DFT results

Within vdW-DF-C09, OsAsSb (space group Pmn2$_1$) is found to have a ΔE$_f$ of 0.00 eV per atom.

Within DFT-LDA, Pd$_4$ZnCuAl$_2$ (space group Cmmm) (remark: doubtful: it includes the strain energy of another functional's geometry) is found to have a ΔE$_f$ of -0.70 eV per atom.

MnFe$_2$Pt$_3$ (space group P2/m) was studied in DFT-LDA (remark: not the ground state; doubtful: it includes the strain energy of another functional's geometry), where its ΔE$_f$ equals -0.14 eV per atom.

Within SCAN, Mg$_3$ZnSTe$_3$ (space group Pmm2) (remark: doubtful: it includes the strain energy of another functional's geometry) is found to have a ΔE$_f$ of -1.00 eV per atom.

HfAl5 (space group Cmmm) was studied in DFT-LDA (remark: doubtful: it includes the strain energy of another functional's geometry), where its ΔE$_f$ equals -0.22 eV per atom.

NbTaAl$_{10}$ (space group P312) was studied in DFT (PBEsol), where its ΔE$_f$ equals -0.19 eV per atom.

Within HSE06 hybrid DFT, Ag$_2$Cu$_3$Zn (space group P4/mmm) is found to have a ΔE$_f$ of 0.02 eV per atom.

Cu$_4$Si$_2$S$_4$TeSe (space group Cm) was studied in PBEsol+D3(BJ) (remark: doubtful: it includes the strain energy of another functional's geometry), where its ΔE$_f$ equals -0.37 eV per atom.

Within MS-PBEl, chalcopyrite AgGaS$_2$ (space group I-42d) (remark: doubtful: it includes the strain energy of another functional's geometry) is found to have a ΔE$_f$ of -0.45 eV per atom. As measured, it has a formation enthalpy of -302.8 kJ/mol (298 K, EMF).

Within RPA@r2SCAN, Sb$_2$S$_2$Te (space group R3m) is found to have a ΔE$_f$ of -0.24 eV per atom.

CaZnGa$_2$ (space group Cmcm) was studied in SevenNet-0 (machine-learned potential), where its ΔE$_f$ equals -0.40 eV per atom.

Al$_3$BN$_4$ (space group P-43m) was studied in SevenNet-0 (machine-learned potential), where its ΔE$_f$ equals -1.19 eV per atom.